| Formula | Case | Theory | Remark | Classical electron trapping barrier from configuration-coordinate potential energy curves, defect charge +1 before capture [eV] | ΔEb for hole capture, q = 0 (classical, from potential energy curves along the configuration coordinate) [eV] |
|---|---|---|---|---|---|
| zincblende AlAs | Cr_Al, μ_tot(q = +1) = 2 μB, μ_tot(q = 0) = 3 μB | r2SCAN | may be a broken-symmetry spin state; from an extrapolated curve; such barriers missed their lab check, and real ones can be far lower | 1.83 | 0.08 |